formula & space group & theory & remark & result \\
\hline
NiYP & P$\bar{6}$m2 & r²SCAN & - & bandwidth of hyperbolic dispersion 0.00 eV; average imaginary part of the interband relative permittivity (800–2500 nm) 17 \\
AlRhCoMn & F$\bar{4}$3m & r²SCAN & - & largest sphere-integrated spin magnetic moment 3.65 μB \\
Ba5P2O2 & Fmmm & HSE06 & - & computed direct band gap 1.51 eV; bandgap calculated with spin–orbit coupling (SOC) 1.42 eV \\
RhMn$_{3}$Ti$_{4}$ & Pmmm & r²SCAN & - & formation enthalpy -0.3 eV/atom \\
NpInNaCl$_{6}$ & P$\bar{3}$1c & r²SCAN+rVV10 & - & formation enthalpy -1.9 eV/atom \\
InSnBi2 & P4/mmm & r²SCAN+rVV10 & - & bandgap calculated with spin–orbit coupling (SOC) 0.00 eV \\
RuZr$_{3}$ & Cmcm & r²SCAN & - & volume 21 Å^3/atom \\
TiAu$_{3}$LiTe$_{4}$ & P$\bar{4}$3m & r²SCAN+rVV10 & - & mean Li Bader volume 4.2 Å3; mean Au Bader volume 28.0 Å3; mean Ti Bader volume 11.7 Å3; mean Te Bader volume 37.5 Å3 \\
DySr$_{2}$SbO$_{6}$ & P2$_{1}$/c & r²SCAN shifted to the HSE06 gap & 4f levels left out & optical absorption edge at 1 μm⁻¹ (direct transitions only) 6.10 eV; computed offset of the absorption onset above the band gap 0.39 eV; optical absorption edge at 10 μm⁻¹ (direct transitions only) 6.49 eV; direct absorption coefficient at 589 nm 0.00 per μm; ideal solar conversion efficiency of a 0.5 micron thick PV cell without phonon-assisted absorption 0.0 % \\
Co$_{2}$GeS$_{4}$ & Fd$\bar{3}$m & r²SCAN & - & wavelength of the reflectance dip 470 nm; reflectance R(λ$_{dip}$) 29 % \\
Y2AuGa3 & P3m1 & r²SCAN & - & bulk modulus B$_{0}$ 86 GPa \\
Y3MgAu2 & P4/mmm & r²SCAN & - & formation enthalpy -0.6 eV/atom \\
Ti$_{4}$InSe$_{8}$ & R$\bar{3}$m & r²SCAN+rVV10 & - & ε$_{2}$ at 3 eV excluding the intraband (Drude) term 6.9; ε$_{2}$ at 5 eV excluding the intraband (Drude) term 8.3 \\
La6SnP4 & Cmcm & r²SCAN+rVV10 & - & bulk modulus B$_{0}$ 64 GPa \\
NiPt(NH$_{3}$)$_{4}$(C$_{2}$O$_{4}$)$_{2}$·4H$_{2}$O & I222 & r²SCAN+U+rVV10 & - & electron effective mass along the a axis 13 m0; electron effective mass along the b axis 23 m0 \\
Pd5Au2In & I4/mmm & r²SCAN & metallic, and in good metals electrons carry most of the heat & electron thermal conductivity k$_{e}$ at 300 K (WF law) 88 W m-1 K-1; Pugh's ratio B/G 3.67; longitudinal speed of sound 4.09 km s⁻¹; transverse sound velocity 1.83 km s⁻¹; v$_{m}$ 2.06 km s⁻¹; Debye temperature θ$_{D}$ 244 K; minimum lattice thermal conductivity 0.68 W m-1 K-1 \\